Calculated properties

Formula  Symmetry  Case  Functional  Remark  Result  measured
VRu2Ga  Fm-3m  -  PBEsol  -  density of states within about 0.4 eV of the Fermi level 0.317 states/eV per atom  -
Hf2Ge  I4/mcm  As substituting for Ge, 1 in 8  HSE06  -  density of states within about 0.4 eV of the Fermi level 0.287 states/eV per atom  -
Al3Hf12Sn  P4/mmm  neutral Sn-on-Al antisite (Sn_Al) (site 1 of 2), 32-site supercell  r2SCAN-L  -  density of states within about 0.4 eV of the Fermi level 0.901 states/eV per atom  -
Mg2Cd2Hg4TeSe7  I4mm  -  r²SCAN  -  density of states within about 0.4 eV of the Fermi level 0.329 states/eV per atom  -
SRO (SrRuO3)  R-3c  -  HSE06  -  density of states within about 0.4 eV of the Fermi level 0.194 states/eV per atom; spin polarisation near the Fermi level -99.73 %; largest spin moment on one atom 1.276 μB  SrRuO3 (perovskite, Pnma): ordered moment 1.4 μB (for Ru, neutron diffraction)
CrNi3Pt4  C2/m  Li atom occupying a Ni lattice site (Li_Ni) (next to 4 Ni and 8 Pt), 1 out of 12  HSE06  doubtful: the cell isn't fully relaxed  density of states within about 0.4 eV of the Fermi level 0.303 states/eV per atom; spin polarisation near the Fermi level -12.73 %; net spin moment of the cell 30.14 μB; largest spin moment on one atom 3.221 μB  -
IrAl3  P63/mmc  Ga substituting for Ir, 25% Ga  optB88-vdW  doubtful: it relaxed to a cell whose proportions differ from the given one's by over 8%  density of states within about 0.4 eV of the Fermi level 0.212 states/eV per atom  -
C3HfN3Nb5  P3m1  -  r2SCAN+SOC  -  density of states within about 0.4 eV of the Fermi level 0.309 states/eV per atom  -
AlBaCaCu  R3m  -  HSE06  -  density of states within about 0.4 eV of the Fermi level 0.742 states/eV per atom  -
AgPd2Sc  P4/mmm  neutral Pd-on-Ag antisite (Pd_Ag), 32-site supercell  LDA  -  density of states within about 0.4 eV of the Fermi level 0.137 states/eV per atom  -
Cu3Au-type GeMn3  -  Co atom occupying a Ge lattice site (Co_Ge), 1 out of 8  rMS-RPBEl  -  density of states within about 0.4 eV of the Fermi level 0.926 states/eV per atom; spin polarisation near the Fermi level -23.66 %; net spin moment of the cell 74.87 μB; largest spin moment on one atom 3.099 μB  -
BaPtSi3  I4mm  -  r²SCAN  -  density of states within about 0.4 eV of the Fermi level 0.310 states/eV per atom  -
Ni8PtSi3  P1  distant pair  r2SCAN+SOC  -  density of states within about 0.4 eV of the Fermi level 0.675 states/eV per atom  -
MoNiTi2  P4/mmm  -  HSE06  -  density of states within about 0.4 eV of the Fermi level 0.633 states/eV per atom  -
BaIn9Ir2  P6/mmm  -  vdW-DF-cx  -  density of states within about 0.4 eV of the Fermi level 0.269 states/eV per atom  -
yttrium hexaboride (YB6)  Pm-3m  Ru atom occupying an Y lattice site (Ru_Y), 1 out of 8  PBEsol  -  density of states within about 0.4 eV of the Fermi level 0.117 states/eV per atom  -